Calculated properties

formula & space group & case & functional & remark & result \\
\hline
anatase TiO2 & I41/amd & F on O's site next to interstitial H, charge +2, C1 but nearly Cs symmetry, local vibrational mode: the highest of 2, mainly a stretch of O-H & r2SCAN & the defect's name may not fit its relaxed structure & ω_harm 3572 cm-1; harmonic frequency with the defect's H replaced by D 2598 cm-1; harmonic frequency ω with an O atom 0.98 Å away from the defect's H labeled as ¹⁸O instead of ¹⁶O 3561 cm-1 \\
the gas-phase ligand exchange TiBr4 + AlH3 → TiHBr3 + AlH2Br & - & - & ωB97X-D3(BJ) & - & internuclear separation of the reacting Ti–Br bond in the first reactant 2.30 angstrom; MBO of the reacting Ti–Br bond in reactant 1 1.24; q_Hirshfeld(Ti) in the first reactant 0.30 e; Al–H bond length (reacting bond, second reactant) 1.59 angstrom; BO_Mayer(Al–H) of the reacting bond in reactant 2 0.95; q(Al) (Hirshfeld, second reactant) 0.49 e \\
gallium arsenide & F-43m & under (001)[100] shear, all other stress components relaxed & r2SCAN & not checked against measurements & γ_eng at τ_peak 29.9 % \\
α-alumina & R-3c & nearest-neighbor Ge_Al–H_i pair, lowest-energy structure taken separately for each charge & DD-r2SCAN & not checked against measurements & lowest eigenvalue of the elastic dipole tensor in charge state 0 (positive for lattice expansion) 0.3 eV; P_2 (q = 0), elastic dipole tensor eigenvalue with P_1 ≤ P_2 ≤ P_3 (positive for expansion) 16.0 eV; P_1 in the 0 charge state (elastic dipole principal values ordered P_1 ≥ P_2 ≥ P_3, positive for dilatation of the crystal) 16.0 eV \\
gaseous NEtMe & - & name: ethylmethylaminyl radical & ωB97M-V//ωB97X-D3(BJ) & - & AEA 0.57 eV \\
Pca2_1 ZrO2 (001) slab in vacuum (2 cation layers) & - & polar axis [001], coverage of 2 H2O per 27 Å² on each face, with 1 H⁺ per 27 Å² shifted from the positive face to the negative face & r2SCAN on r2SCAN+rVV10 geometries & not checked against measurements; sensitive to the arrangement of H & vacuum level of the positively polarized surface relative to the negatively polarized surface 0.35 eV \\
wurtzite Zn0.67Mg0.33O with Hf on 2.08% of the cation sites and compensating vacancies on 2.08% of the cation sites & - & stress-free, one quasi-random Zn30Mg16HfO48 cell & r2SCAN & the same calculation in r2SCAN+rVV10 missed its lab check & ion-clamped dielectric constant perpendicular to c 3.60; electronic contribution-only relative permittivity ε_∞,33, 3 ∥ c 3.68 \\
Si(CH3)3–NHSiH3 + H2O (aqueous Si–N cleavage assisted by H3PO4, SiCN cluster model) & - & extra explicit H2O: 3, etchant: 1 mol/L, pathway: direct, no adduct & ωB97M-V/SMD//B3LYP-D4 & this method missed its lab check; ωB97M-V's Si-N barriers are far below those from measured etch rates & Gibbs free energy of activation ΔG‡ at 25 °C for the greatest climb from the reactants or any previously reached minimum 47.9 kJ/mol; per-bond log10 TST rate (rate in s⁻¹) for 1 M etchant at T = 25 °C 4.4; log_10 of the per-bond second-order Eyring rate constant (M⁻¹ s⁻¹) at 25 °C in the dilute limit 4.4 \\